cesium silver antimony chloride double perovskite (space group Fm-3m) was studied in HSE06, where its calculated least direct gap equals 3.28 eV.
Within r2SCAN, Li2FeVO4 (space group Pm) is found to have a calculated least direct gap of 0.55 eV.
pyrochlore Y2V2O7 was studied in r²SCAN+U, where its density equals 5.20 g/cm³ and its energy above competing phases equals 40 meV/atom.
NaAu2TaSe4 (space group P-42m) was studied in r2SCAN, where its volume equals 33 Å³/atom.
ScTaB4 (space group P6/mmm) was studied in r2SCAN, where its density equals 7.89 g/cm³, its energy above competing phases equals 11 meV/atom, its cohesive energy equals 7.06 eV/atom and its states at Fermi level equals 0.13 per eV per atom.
ScB3O6 (space group C2) was studied in r2SCAN, where its net moment equals 0.0 μB/atom.
Within r²SCAN+rVV10, vanadium antimonate (space group I4_1md) is found to have a calculated band gap of 0.1 eV.
Within HSEsol, Sr2SiSe4 (space group P2_1/m) is found to have a net moment of 0.0 μB/atom.
NaFeCrO5 (space group P2_1) was studied in r²SCAN+U, where its density equals 2.71 g/cm³.
ZrAuAl (space group P6_3/mmc) was studied in r2SCAN, where its density equals 9.47 g/cm³, its cohesive energy equals 4.89 eV/atom and its states at Fermi level equals 0.55 per eV per atom.
Within r²SCAN+U, Mn3O4F (space group C2/c) is found to have a density of 4.64 g/cm³ and an energy above competing phases of 37 meV/atom.
La2BiH3 (space group C2/m) was studied in HSE06 with spin-orbit coupling, where its calculated band gap equals 0.6 eV.
K2NaP (space group P6_3/mmc) was studied in r²SCAN+rVV10, where its net moment equals 0.0 μB/atom.
Within r²SCAN+U, Ba2LaMoO6 (space group C2/m) is found to have an energy of formation of -3.0 eV/atom.
Within r2SCAN, KIrCl4F2 (space group C2/c) is found to have a largest altermagnetic splitting of 0.11 eV, a mean altermagnetic splitting of 0.022 eV and a lead of the best altermagnetic order over the best other of 2.4 meV per magnetic atom.
Within HSE06 with spin-orbit coupling, Cs2AgCl4 (space group Cmmm) is found to have an excess of the least direct gap over the band gap by HSE06 with spin-orbit coupling of 0.10 eV and a narrowing of HSE06's band gap by spin-orbit coupling of 0.00 eV.
Within HSE06, CsNaNi2F6 (space group Amm2) is found to have a calculated band gap of 6.2 eV.
Within r2SCAN, LaPtAl (space group Pbcm) is found to have a net moment of 0.0 μB/atom.
Within r2SCAN, Ti3Ni3SiP2 (space group P-62m) is found to have a density of 6.05 g/cm³, a cohesive energy of 5.42 eV/atom and a states at Fermi level of 0.65 per eV per atom.
Cs2AgLaCl6 (space group Fm-3m) was studied in r²SCAN+rVV10, where its net moment equals 0.0 μB/atom.
L21 GdAg2In was studied in r2SCAN, where its net moment equals 0.0 μB/atom.
Y2FeCrO6 (space group P2_1/c) was studied in r²SCAN+U, where its largest atomic moment equals 3.94 μB, its magnetisation equals 0.00 T and its lead of parallel spins over the best other order equals -94 meV per magnetic atom.
LiBeH2 (space group P4/mmm) was studied in r2SCAN, where its density equals 1.06 g/cm³, its energy above competing phases equals 329 meV/atom, its cohesive energy equals 2.50 eV/atom and its states at Fermi level equals 0.15 per eV per atom.
Eu2O3 (space group R-3c) was studied in the free ion's multiplets, where its free f ion's effective moment at 300 K equals 3.1 μB.